Calculated properties

## an O vacancy near the interface of amorphous Al2O3 on amorphous SiO2, 1.2 Å into the amorphous Al2O3 from interface 2, at a site bonded to 2 Al
HISS results
remark: one site in one model; shallow levels aren't counted; includes a wider rearrangement of the stack; a lower structure may be missing
stable charge state q at E<sub>F</sub> = E<sub>V</sub> (amorphous Al<sub>2</sub>O<sub>3</sub>): 2 e
charge state of lowest formation energy at the conduction band minimum of amorphous Al<sub>2</sub>O<sub>3</sub>: 0.00 e